DFT results

[r2SCAN on PBEsol geometries] Al₃Sc (Pm3̄m, no. 221), N atoms dispersed at random in the lattice interstices, 12.0 per 100 lattice sites: DOS at EF = 0.32 states/(eV atom)
[scalar-relativistic LDA] pair of neutral Cr and I atoms in vacuum, lowest electronic state found, relative to the separate atoms (remark: not checked against measurements): E_int at R = 2.2 Å = -2.891 eV
[HSE06 (partly with r2SCAN force constants) + T-matrix and Boltzmann transport] ZnInGaO4 (R3m), P on In's site, ordered model, charge +2, no free-carrier scattering, averaged over directions (remark: the same calculation in r2SCAN missed its lab check on dopants that give free carriers; the defect's scattering is probably a little low; the real, disordered material conducts heat much less well): lattice contribution to the thermal conductivity at 300 K with 1 × 10¹⁷ defects per cm³ = 25.4 W/(m K), 300 K lattice thermal conductivity at a defect density of 1E18 cm-3 = 25.3 W/(m K), lattice thermal conductivity at 300 K for a defect concentration of 1 × 10¹⁹ cm⁻³ = 24.5 W/(m K), 300 K lattice thermal conductivity at a defect density of 1E20 cm-3 = 19.9 W/(m K), lattice part of the thermal conductivity at 300 K with 1 × 10²¹ defects per cm³ = 11.0 W/(m K)
[PBEsol with spin–orbit coupling + Landauer transport] the asymmetric 40.5° grain boundary (5 -14 3)/(-5 -13 6) (Σ23) in fcc Ir (remark: the same calculation in r2SCAN missed its lab check): RA product = 0.697 fΩ m², mean electron reflection probability for incidence from the (5 1̄4 3) grain = 57.6 %, mean electron reflection probability for incidence from the (5̄ 1̄3 6) grain = 57.1 %, Landauer–Büttiker conductance per unit area = 0.8233 ×10¹⁵ S/m²
[HSE06 on r2SCAN geometries] a-InGaZnO (In:Ga:Zn = 1:2:1), O atom (bonded to 1 In and 2 Ga; 3.92 Å from the defect) at interstitial H (charge +1; as a hydroxyl; nearest metals Ga at 2.5 Å, In at 2.7 Å, Zn at 2.7 Å, In at 2.9 Å and Ga at 2.9 Å) (remark: such values missed their lab check; a learned potential made the glass): ¹⁷O quadrupolar coupling constant C_Q = 6.22 MHz
[ωB97M-V//ωB97X-D3(BJ)] gaseous ZnH(NHtBu), name: (tert-butylamido)hydridozinc (remark: not checked against measurements): vertical ionization potential = 8.05 eV, first adiabatic ionization energy = 7.84 eV
[HSE06 ΔSCF on r2SCAN+rVV10 geometries] F-terminated amorphous HfO₂ (6.7 F nm⁻²), surface Hf atom (bonded to 5 O and F, and to N of the adsorbate; 3.3 Å below the adsorbate-free surface's top heavy atom) beside intact adsorbed pyridine, coverage 0.84 per nm² (remark: its lab check passed, but had no case like this; one small patch, and a learned potential made the glass; the surface is metastable, as it has a lower form; less sure for a transition metal in a compound): Hf 4f7/2 binding energy shift relative to the substrate peak = 0.70 eV
[LAK on r2SCAN geometries] amorphous oxide of In and Ga in the atomic ratio 1:5, O atom (neighbours Ga at 1.85 Å (which has 4 O), Ga at 1.92 Å (4 O), Ga at 1.95 Å (4 O); 3.16 Å from the defect) at an O vacancy (charge +1; the missing O was bonded to 1 In and 2 Ga; nearest metals Ga at 1.9 Å, In at 2.2 Å, Ga at 2.4 Å, Ga at 3.4 Å and Ga at 3.7 Å) (remark: not checked against measurements; a learned potential made the glass; this form is never the stable one in HSE06): Fermi contact coupling A_iso of ¹⁷O = -48.5 MHz, ¹⁷O hyperfine coupling Axx (smallest-magnitude principal value) = -41.8 MHz, ¹⁷O HFC tensor principal value of intermediate magnitude = -42.0 MHz, ¹⁷O hyperfine coupling Azz (largest-magnitude principal value) = -61.8 MHz
[HSE06 on r2SCAN geometries] amorphous In-Ga oxide (In:Ga = 1:1), O atom (bonded to 2 In and 1 Ga; 3.86 Å from the defect) at interstitial H (charge -1; as a hydroxyl; nearest metals Ga at 2.3 Å, In at 2.5 Å, In at 2.7 Å, In at 2.7 Å and In at 2.9 Å) (remark: such values missed their lab check; a learned potential made the glass; metals trap two of the electrons, and in HSE06 such forms are almost never as stable as charge +1): ¹⁷O quadrupolar coupling constant C_Q = 5.54 MHz
[PBEsol ΔSCF on r2SCAN+rVV10 geometries] α-cristobalite SiO₂ (101) with a trimethylsiloxy grafting density of 2.4 nm⁻² and a surface OH density of 2.4 nm⁻², Cl atom (bonded to Ta; Cl-Ta 2.26 Å) of intact adsorbed TaCl5, coverage 0.61 per nm² (remark: not checked against measurements; one of several forms of this termination): EB(Cl 2p3/2) − EB(Cl 2p3/2 of gaseous TaCl₅, site bonded to Ta at 2.27 Å) = -1.64 eV
[HSE06] Si-I, diffusion of interstitial Na, path: the lowest for long-range travel, charge +1: E_mig = 1.19 eV
[r2SCAN+rVV10] isolated W atom on a suspended pristine InSe monolayer (remark: not checked against measurements; a trap on the path costs more to leave): Eb for penetration through the sheet, from the landing site = 0.16 eV
[r2SCAN] beta-MoSi2 (P6222), Se on Si's site: unpaired-spin count for q = +2 = 0.0, unpaired-spin count for q = +1 = 1, unpaired-spin count for q = 0 = 0.0, Se local moment for q = +1 (PAW sphere) = 0.05 μ_B
[HSE06] beta-Si3N4 (P63/m), vacancy of N, on the N site with 3 Si neighbours at a mean 1.74 Å, net spin 1 μB at charge -2 and 0 μB at charge -3: (3−/2−) defect level above the top of the valence band = 5.39 eV, (3−/2−) defect level below the bottom of the conduction band = 0.38 eV
[r2SCAN-D4//ωB97X-D3(BJ)] gas-phase dissociative ionization e⁻ + AlH3(py) → AlH2(py)⁺ + H + 2 e⁻, py: pyridine (remark: not checked against measurements): thermochemical threshold at 0 K = 8.63 eV
[LAK + Boltzmann transport with a constant mean free path] Zr2Cu (I4/mmm), r2SCAN structure (remark: the same calculation in r2SCAN missed its lab check; the lattice has imaginary phonons at 295 K in one or more functionals; the mean Hall coefficient's sign depends on the scattering that is assumed): low-field ordinary Hall constant at 295 K for a field applied along the a direction (positive if hole-like) = -2.77 ×10⁻¹⁰ m³/C, low-field ordinary Hall coefficient RH at 295 K for B ∥ c = -2.43 ×10⁻¹⁰ m³/C, direction-averaged ordinary low-field Hall coefficient RH at 295 K (negative for electrons) = -2.66 ×10⁻¹⁰ m³/C